First-principles data

Task: estimate the GGA-PBEsol result for the band of the bend of GeH bonded to three Si (2 modes per cell) at the reacting site before the step Cl* + H* → HCl(g) (at two neighbouring top atoms (Ge-Cl and Ge-H)) on H-terminated Si(111) (apart from the reaction site) (1.2 nm² per periodic cell) (remark: not checked against measurements).
Answer: per-cell infrared absorption intensity for light polarized normal to the surface 0.0 km/mol

Q: What does rev-vdW-DF2 give for the band of the O-H stretch of hydrogen-bonded OH bonded to Si (one mode per cell) at the reacting site after the step O-MoOCl3* + NH3 → O-MoOCl2(NH2)* + HCl (earlier: MoOCl4 binds at O-H and loses Cl as HCl) on (101)-oriented alpha-cristobalite SiO₂ with 4.9 Q3 Si-OH surface sites per nm² (1.6 nm² per periodic cell) (remark: not checked against measurements; the product may have lower forms)?
A: The per-cell infrared absorption intensity for light polarized normal to the surface is 310 km/mol.

Q: What does rev-vdW-DF2 give for the band of the skeletal bend at Ti bonded to three N and three O (mixed with the motion of the slab's own bonds; 4 modes per cell) on TiN(111) with one monolayer of O continuing the lattice at the next N sites, every third O carrying H (0.9 nm² per periodic cell) (remark: not checked against measurements; an idealized termination; less sure, as it couples to atoms that were held)?
A: The per-cell infrared absorption intensity for light polarized normal to the surface is 0.0 km/mol.

Q: What does rev-vdW-DF2 give for the band of the bend of CH bonded to two C and two Mo (mixed with the C-C stretch of CH bonded to two C and two Mo; the 3rd highest in wavenumber of 7 such; 2 modes per cell) at the reacting site after the step RuCp2 → Ru(C5H5)* + C5H5* on bare molybdenum (110) substrate (1.1 nm² per periodic cell) (remark: not checked against measurements; the product may have lower forms)?
A: The per-cell infrared absorption intensity for light polarized normal to the surface is 0.1 km/mol.